Simulation summary

BiAlCl₆ (No. 148) was studied in vdW-DF-cx, where its bulk modulus B_0 equals 37 GPa.

Within r²SCAN, TaRu₃ (No. 221) is found to have a bulk modulus B_0 of 299 GPa.

ordered BeS₀.₂Te₀.₈ (No. 44) was studied in PET-OMat-S+D3(BJ) (machine-learned potential), where its bulk modulus B_0 equals 66 GPa.

Within SevenNet-l3i5 (machine-learned potential), BeZn4Se3Te2 (Imm2) is found to have a bulk modulus B_0 of 51 GPa.

Within r²SCAN, KLaI4 (P4/mmm) is found to have a bulk modulus B_0 of 20 GPa.

Mg3Y2LuN3O3 (C2/m) was studied in r²SCAN, where its bulk modulus B_0 equals 162 GPa.

NbRu2Zn (Fm-3m) was studied in MACE-MPA-0 (machine-learned potential), where its bulk modulus B_0 equals 231 GPa.

Within MACE-MPA-0 (machine-learned potential), U2PdC2 (I4/mmm) is found to have a bulk modulus B_0 of 154 GPa.

Within SevenNet-0 (machine-learned potential), Cu₇Cd (No. 225) is found to have a bulk modulus B_0 of 114 GPa.

Within PET-OMat-S (machine-learned potential), Y2TiCu6 (P6/mmm) is found to have a bulk modulus B_0 of 85 GPa.

CrRh (Amm2) was studied in MACE-MPA-0 (machine-learned potential), where its bulk modulus B_0 equals 178 GPa.

Be₂Zn₅S₅Se₂ (No. 160) was studied in PET-OMat-S (machine-learned potential), where its bulk modulus B_0 equals 69 GPa.

Within PET-OMat-S (machine-learned potential), Sc₅As₄S (No. 139) is found to have a bulk modulus B_0 of 87 GPa.

Within LDA, MnRhNiAl (No. 47) is found to have a bulk modulus B_0 of 208 GPa.

Within r²SCAN, K₂ScH₅ (No. 123) (constrained to the K₂AlH₅ lattice) is found to have a bulk modulus B_0 of 35 GPa.

Within MACE-MPA-0 (machine-learned potential), YLuTi₂O₇ (No. 5) is found to have a bulk modulus B_0 of 123 GPa.